* adsorbate-free Mo(110), band of the antisymmetric stretch of H bonded to Mo and Si (mixed with the symmetric stretch of H bonded to Mo and Si; one mode per cell) at the reacting site after the step SiH3* → SiH2* + H* (earlier: SiH4 dissociates at its bond to H), 1.1 nm² surface cell: GGA-PBEsol (remark: not checked against measurements; the product may have lower forms) IR intensity per cell with the field normal to the surface 0.6 km/mol
* amorphous SiO2 with 4.1 OH per nm², band of the O-H stretch of hydrogen-bonded OH bonded to Ru and Si (one mode per cell) at the reacting site before the step O-H* + O-Ru(EtCp)* → (O)2Ru* + EtCpH (earlier: Ru(EtCp)(dmpd) binds at O-H and loses dmpd as Hdmpd; dmpd = 2,4-dimethylpentadienyl), 1.5 nm² cell: rev-vdW-DF2 (remark: not checked against measurements; one small patch, and a learned potential made the glass) IR intensity per cell with the field normal to the surface 70 km/mol